* AgCu5Al2 [R-3m, rhombohedral]: PET-OMAD-S (machine-learned potential) elastic constant C44 30.45 GPa, Poisson's ratio (Hill average) 0.400, longitudinal speed of sound in a polycrystal 4.642 km/s, transverse speed of sound in a polycrystal 1.894 km/s, elastic Debye temperature 273.4 K